Simulation summary

r²SCAN predicts that the (C_O–C_O) defect complex in beta-Ga2O3 (charge +1, at a 3-fold site of O, Ci symmetry, atom: one of the defect's two C, with 1 C and 2 Ga as neighbours) has a maximum eigenvalue of the atom's 3×3 on-site Hessian block (all other atoms frozen) of 61.9 eV/Å², a self-force constant along the middle principal axis with the rest of the lattice frozen of 15.7 eV/Å² and an on-site force constant along the softest direction (all other atoms fixed) of 7.20 eV/Å².

r²SCAN predicts that the (Hf_La–H_i) defect complex in A-type La2O3 (charge +2, C1 symmetry, atom: the defect's H, with 1 O, 1 Hf and 2 La as neighbours) has a maximum eigenvalue of the atom's 3×3 on-site Hessian block (all other atoms frozen) of 35.1 eV/Å², a self-force constant along the middle principal axis with the rest of the lattice frozen of 4.27 eV/Å², an on-site force constant along the softest direction (all other atoms fixed) of 3.00 eV/Å² and a H − D isotopic difference in harmonic zero-point vibrational energy (ZPVE) of 89 meV.

r²SCAN gives the (C_S–V_S) defect complex in 2H-MoS2 [No. 194] (2H polytype, at the measured lattice, charge -1, Cs but nearly C3v symmetry, atom: the defect's C, with 3 Mo as neighbours) a maximum eigenvalue of the atom's 3×3 on-site Hessian block (all other atoms frozen) of 22.2 eV/Å², a self-force constant along the middle principal axis with the rest of the lattice frozen of 21.4 eV/Å² and an on-site force constant along the softest direction (all other atoms fixed) of 10.1 eV/Å².

r²SCAN predicts that the (N_O–N_O) defect complex in zinc oxide ZnO (charge -1, Cs symmetry, atom: the defect's N with the longer distance to its nearest Zn, with 4 Zn as neighbours) has a maximum eigenvalue of the atom's 3×3 on-site Hessian block (all other atoms frozen) of 16.6 eV/Å², a self-force constant along the middle principal axis with the rest of the lattice frozen of 15.3 eV/Å² and an on-site force constant along the softest direction (all other atoms fixed) of 14.0 eV/Å².

r²SCAN gives the (N_P–H_i) defect complex in indium phosphide InP (charge +1, C3v symmetry, atom: the defect's N, with 1 H and 3 In as neighbours) a maximum eigenvalue of the atom's 3×3 on-site Hessian block (all other atoms frozen) of 41.9 eV/Å², a self-force constant along the middle principal axis with the rest of the lattice frozen of 10.4 eV/Å² and an on-site force constant along the softest direction (all other atoms fixed) of 10.3 eV/Å².

r²SCAN gives the (Si_Hf–Ta_Hf) defect complex in ordered Hf0.5Zr0.5O2 [No. 7] (polar orthorhombic phase, Hf and Zr in alternate (001) planes, charge -1, C1 symmetry, atom: the defect's Si, with 3 O as neighbours) a maximum eigenvalue of the atom's 3×3 on-site Hessian block (all other atoms frozen) of 20.8 eV/Å², a self-force constant along the middle principal axis with the rest of the lattice frozen of 16.3 eV/Å² and an on-site force constant along the softest direction (all other atoms fixed) of 14.2 eV/Å².

r²SCAN gives the (N_O–Y_Zr) defect complex in monoclinic O2Zr [No. 14] (charge +1, at a 3-fold site of O, C1 symmetry, atom: the defect's N, with 1 O, 2 Zr and 1 Y as neighbours) a maximum eigenvalue of the atom's 3×3 on-site Hessian block (all other atoms frozen) of 29.7 eV/Å², a self-force constant along the middle principal axis with the rest of the lattice frozen of 16.5 eV/Å² and an on-site force constant along the softest direction (all other atoms fixed) of 5.55 eV/Å².

r²SCAN gives the (B_C–H_i) defect complex in beta-CSi (3C polytype, charge 0, C2v symmetry, atom: the defect's B, with 1 H and 4 Si as neighbours) a maximum eigenvalue of the atom's 3×3 on-site Hessian block (all other atoms frozen) of 38.7 eV/Å², a self-force constant along the middle principal axis with the rest of the lattice frozen of 25.8 eV/Å² and an on-site force constant along the softest direction (all other atoms fixed) of 15.3 eV/Å².